Simulation summary

With r²SCAN+rVV10, we obtain for SnInSb (space group P3m1) a Vzz at the In nucleus of -3.13 ×10²¹ V/m², an indium electric field gradient (EFG) asymmetry parameter of 0.00, an absolute value of the nuclear quadrupole coupling constant of indium of 58.4 MHz, an In NQR frequency ν_NQR (highest line) of 9.74 MHz, a Vzz at the Sn nucleus of -2.92 ×10²¹ V/m² and a tin electric field gradient (EFG) asymmetry parameter of 0.00. With r²SCAN+rVV10, we obtain for C30H37NO6 (space group P1) an effective mass of electrons at an angle of 6° to [1−10] of 7.9 m₀ and a me* at 9° from the ab-plane normal of 48 m₀. Calculations on TiNpNaO6 (space group P-31c) with DFT (r2SCAN) yield an average Bader volume per Na atom of 8.9 Å³, an average Bader volume per Np atom of 13.5 Å³, an average Bader volume per Ti atom of 7.0 Å³ and an average Bader volume per O atom of 15.6 Å³. Calculations on Pd2Mg9Y (space group I41/amd) with DFT (r2SCAN) yield a real relative permittivity (n² − k²) at 633 nm of -14 and an imaginary part of the relative permittivity at 633 nm of 13. With DFT (r2SCAN), we obtain for La6RuIr2Pt (space group R3) an interband ε2 at 3 eV of 15 and an interband ε2 at 5 eV of 7.8. Calculations on MnMo2F12 (space group P-1) with r²SCAN+U+rVV10 yield a mean atoms-in-molecules (AIM) charge on Mn of 1.72 e, a mean atoms-in-molecules (AIM) charge on Mo of 2.99 e and a mean atoms-in-molecules (AIM) charge on F of -0.64 e. Calculations on C26H32Cl2MnN4O2 (space group P-1) with hybrid DFT (HSE06) yield a theoretical bandgap energy of 3.9 eV. With DFT (r2SCAN), we obtain for MgZrPtAg (space group F-43m) a wavelength of the dip in reflectivity of 430 nm and a R_min at the reflectivity dip of 39 %. With DFT (r2SCAN), we obtain for FeLa2N3 (space group C2/c) a NN Fe–N separation of 1.86 Å and a NN La–N separation of 2.50 Å. Calculations on HoAu4 (space group I4/m) with DFT (r2SCAN) yield a mean atoms-in-molecules (AIM) charge on Ho of 1.76 e and a mean atoms-in-molecules (AIM) charge on Au of -0.44 e. With hybrid DFT (HSE06), we obtain for AlEuTeO6 (space group P312) a theoretical bandgap energy of 3.4 eV. With hybrid DFT (HSE06), we obtain for C16H14Cl2Mo2N6O5 (space group P-1) a theoretical smallest direct gap of 3.00 eV and a theoretical band gap including spin-orbit coupling of 2.96 eV.